r2SCAN on HSE06 geometries predicts that a Fe_Ga-Zn_Ga pair in monoclinic gallium sesquioxide (charge +2, spin 3, on the Ga site with 4 O at a mean 1.84 Å and the Ga site with 6 O at a mean 2.00 Å, about C1 symmetry, nucleus: Fe with 6 O at 1.78 to 2.16 Å, part of the defect and with the most spin) (remark: the ground state is unsure) has a site spin magnetisation (Voronoi-cell integration) of 3.416 electrons.
LAK + Landauer transport predicts that F at the Σ9 (114)[1-10] symmetric tilt grain boundary in bcc W (interstitial solute, areal density 2.35 nm⁻²) (remark: the same calculation in r2SCAN missed its lab check on pure metals' clean boundaries; the functionals differ widely on the added resistance; may not be converged) has an increase in resistance-area product over the clean boundary of 0.57 fΩ m², a RA product of 2.11 fΩ m², a mean electron reflectivity of 61.8 % and a G/A (Landauer) of 0.2923 ×10¹⁵ S/m².
rev-vdW-DF2 predicts that MoO2Cl2/IrO2(110), clean surface (undissociated, 0.83 molecules/nm²) (remark: the same calculation in r2SCAN+rVV10 missed its lab check; the thin slab distorts; at best metastable, as a reacted form is lower in r2SCAN+rVV10) has an adsorption energy E_ads (negative = exothermic) of -2.53 eV.
transition-state theory with Eckart tunneling on ωB97M-V//ωB97X-D3(BJ) predicts that the vapor-phase ligand metathesis of MoO2I2 with BCl3 giving MoO2ClI and BCl2I (remark: not checked against measurements; a lower saddle may exist) has a log10 of the per-collision reaction probability at 100 °C in the high-pressure limit of -14.0, a log10 of the per-collision reaction probability at 200 °C in the high-pressure limit of -12.2, a log10 of the per-collision reaction probability at 300 °C in the high-pressure limit of -11.0 and a log10 of the per-collision reaction probability at 400 °C in the high-pressure limit of -10.1.
HSE06 on r2SCAN geometries predicts that interstitial Ni in amorphous In2O3 (charge q = +3, E_F − E_VBM = E_g/2, mean of the per-cell minimum-energy sites) (remark: not checked against measurements; a learned potential made the glass) has a dissolution energy with respect to a free Ni atom of -6.31 eV.
PBEsol ΔSCF on HSE06 geometries gives an O atom (bonded to 2 Si at 1.62 Å with an angle of 147°; 3.4 Å from the defect's centre; 2.5 Å into the amorphous SiO2 from the Si/SiO2 interface at the channel's upper face) at a Si dangling bond (backed by two Si and one O) with added NH2 (charge 0; 0.2 Å into the amorphous SiO2 from the Si/SiO2 interface at the channel's upper face) in a stack of HfO2/SiO2/Si(001) (remark: atoms' shifts narrowly missed their lab check; one small model of the interface) a ΔE_B(O 1s) relative to the same atom in the defect-free system of 0.11 eV, an O 1s binding-energy shift excluding final-state screening, vs. the same atom with no defect of 0.18 eV and a final-state contribution to the O 1s core-level shift relative to the same atom without the defect of -0.07 eV.
r2SCAN predicts that an O atom (bonded to 1 In, 1 Ga and 1 Zn; 2.68 Å from the defect) at an O vacancy (charge +2; the missing O was bonded to 1 Ga and 3 Zn; nearest metals Zn at 2.0 Å, Zn at 2.5 Å, Zn at 2.8 Å, Zn at 2.8 Å and Ga at 3.0 Å) in amorphous In-Ga-Zn-O (In:Ga:Zn = 1:3:6) (remark: such values missed their lab check; a learned potential made the glass; includes a lasting rearrangement of the glass) has a ¹⁷O QCC (C_Q) of 6.34 MHz and an EFG asymmetry parameter η of 0.33.
harmonic transition-state theory on rev-vdW-DF2 predicts that I transfer from adsorbed SiI3N(CH3)2 to the Mo/Si-terminated tetragonal MoSi2(110) surface to give SiI2N(CH3)2* and I* (remark: this method missed its lab check on barriers; an adsorbate has partly split; only an estimate, as no saddle converged; further bonds break past the saddle) has a log10 of the reverse rate constant in s⁻¹ at 300 °C, per site at unit coverages of 1.1.
RPBE-D3//r2SCAN+rVV10 gives SiH2Cl2 on GaN(0001) with Cl:top-Ga = 3:4 (undissociated, 0.95 molecules/nm²) (remark: not checked against measurements; the slab has an unscreened polarization field) an adsorption energy E_ads (negative = exothermic) of -0.27 eV.
r2SCAN+rVV10 predicts that a vacuum-separated Hf0.5Zr0.5O2 (101) slab containing 6 cation planes and constructed from the tetragonal structure (space group P42/nmc) (indexed on a 3.6 × 3.6 × 5.2 Å cell, Hf and Zr in alternate planes, bare, doped with 1 La for Hf and 1 F for O per 45 Å² cell, dopants in the second cation layer) (remark: not checked against measurements; includes a move of the F to the surface) has a shortest interatomic distance between La and F of 4.59 Å and a bond-vector change averaged over bonds far from the dopants of 0.04 Å.
rev-vdW-DF2 predicts that CH2 adsorbed on the Rh(100) surface has a sum of net atomic Bader charges over the adsorbate of -0.35 e, a ΔΦ upon adsorption (1 adsorbate per 1.16 nm²) of -0.18 eV and a largest harmonic frequency of the adsorbed species of 2911 cm^-1.
HSE06-D3(BJ)//r2SCAN+rVV10 predicts that the reaction MgI2* → Mg vacancy + MgI2(g) at a top Mg atom (originally bonded to 5 F) on MgF2(110) (1.58 nm² cell) (remark: not checked against measurements; a state may be metastable) has an etch product desorption energy of 3.94 eV.
HSE06 gives interstitial O near the interface of SiO2 with the ±c faces of 4H-SiC (depth 4.9 Å into 4H-SiC measured from interface 2, the (000-1) C face of 4H-SiC facing SiO2, 1 C and 2 Si bonding partners at charge +2, 3 Si at charge -2) (remark: one site in one model; this method missed its lab check) an A_iso(29Si) of the atom with the highest spin population, q = -1 of -79.7 MHz.
rev-vdW-DF2 predicts that the band of the umbrella of CH3 bonded to Si (3 modes per cell) at the reacting site before the step O-SiMe3* + AlCl3 → O-AlCl2* + SiMe3Cl (earlier: SiMe3(NMe2) binds at O-H and loses NMe2 as HNMe2) on α-cristobalite SiO2(101) with 4.9 single silanols per nm² (1.6 nm² cell) (remark: such values missed their lab check in r2SCAN+rVV10) has an intensity-weighted band centre (harmonic) of 1243 cm^-1.
one-shot HSE06 on r2SCAN+rVV10 orbitals and geometries predicts that a free-standing (011) film of 6 cation layers cut from polar orthorhombic (Pca21) ZrO2 (polar axis c, with 1 × (OH⁻ added on the positive face and H⁺ added on the negative face) per 38 Å² cell) (remark: not checked against measurements; the bare film is only metastable) has a reaction energy ΔE per +/− charge pair deposited on the surfaces of the adsorbate-free slab, with H2O as reactant (negative if downhill) of -2.807 eV.
rev-vdW-DF2 gives H adatom on Mo(110) precovered with 12.5 CO per nm² (surface cell area 1.12 nm²) a work function change upon adsorption, ΔΦ of 0.27 eV and a largest harmonic frequency of the adsorbed species of 1287 cm^-1.
r2SCAN gives an interstitial C defect in the near-interface region of an Al2O3/4H-SiC(0001) stack (Al2O3/4H-SiC interface #1 (Si-face, (0001)), 1.1 Å on the amorphous Al2O3 side, neighbours 1 Al + 2 O for q = +2 and 3 Al + 1 O for q = -2) (remark: one site in one model; includes a wider rearrangement of the stack; the same calculation in HSE06 missed its lab check) a +2/+1 trap level above the valence band edge of 4H-SiC of 0.68 eV and a +1/0 trap level above the valence band edge of 4H-SiC of 1.26 eV.
LAK on r2SCAN geometries gives an O atom (bonded to 3 In and 1 Zn; 3.05 Å from the defect) at an O vacancy (charge +2; the missing O was bonded to 4 Zn; nearest metals Zn at 1.5 Å, Zn at 1.9 Å, Zn at 2.8 Å, Zn at 2.9 Å and Zn at 3.0 Å) in amorphous In-Zn oxide (In:Zn = 1:3) (remark: such values missed their lab check; a learned potential made the glass; includes a lasting rearrangement of the glass) a ¹⁷O QCC (C_Q) of 3.02 MHz.
RPBE on r2SCAN geometries predicts that interstitial Ag in amorphous Mo2C (starting positions at the largest voids, after relaxation, mean over sites) (remark: the same calculation in r2SCAN missed its lab check; a learned potential made the glass; other atoms move most in some hops; single hops understate the barrier to diffusion) has a lowest barrier for a single hop of 2.07 eV and a transition-state solution energy for the easiest hop, relative to bulk silver of 4.64 eV.
r2SCAN+rVV10 predicts that Hf0.75Zr0.25O2, tetragonal, S.G. P42/nmc, 6.25% of cation sites occupied by Si (relaxed lattice parameters and positions (zero stress), one Hf23Zr7Si2O64 SQS, no configurational averaging) (remark: not checked against measurements; the tetragonal cell is distorted, and is tetragonal only on average; the cell is held, and may deform if free) has an ε_∞ (mean) of 4.72.
HSE06 gives a Ta_Hf center in hafnium(IV) oxide [Pca21] (charge -1, spin 1, about C1 symmetry, nucleus: Hf with 7 O at 2.05 to 2.26 Å, 3.51 Å from the atom with the most spin) (remark: the electron may be partly the host's own) a site spin magnetisation (Voronoi-cell integration) of 0.007 electrons and an integrated d spin density inside the atomic PAW sphere of 0.005 electrons.
PBE0-D3(BJ)/SMD//B3LYP-D4 with 12 explicit outer waters predicts that the solution-phase equilibrium C2H6O2 + [Zr(OH)2(H2O)6]²⁺ ⇌ [Zr(C2H5O2)(OH)(H2O)5]²⁺ + 2 H2O (solvent: water) (ligand, in any protonation state: ethylene glycol) (remark: not checked against measurements, and ωB97M-V/SMD's mean absolute error on binding constants is 2.5 log units) has a log10(K_eq) at T = 25 °C of 4.6.
transition-state theory on rev-vdW-DF2//r2SCAN+rVV10 predicts that the etch step CH3F(g) → CH3 (on 1 O) + F (on 3 Y) (CH3F breaking its C-F bond) on bixbyite-structured Y2O3 (111) surface without adsorbates (1.94 nm² surface cell) (remark: not checked against measurements) has a log base 10 of the number of barrier crossings per second per open site from the gas at 250 °C and 1 Torr of -4.0, a log base 10 of the number of barrier crossings per second per open site from the gas at 600 °C and 1 Torr of -1.1, a log base 10 of the per-second reaction rate constant of the adsorbed species at 25 °C of -9.7, a log base 10 of the per-second reaction rate constant of the adsorbed species at 250 °C of -0.3 and a log base 10 of the per-second reaction rate constant of the adsorbed species at 600 °C of 4.8.
rev-vdW-DF2 gives hydrogen abstraction from H2O2* by iPr-amd* yielding OOH* and HiPr-amd* on the (0001) surface of cobalt (HiPr-amd: N,N'-diisopropylacetamidine, iPr-amd: N,N'-diisopropylacetamidinate) (remark: this method missed its lab check; the path may rise further; only an estimate, as no saddle converged; a reactant or product has no intact minimum; further bonds break past the saddle) an E_TS − E_IS, with the reactants adsorbed separately as the initial state of 0.25 eV.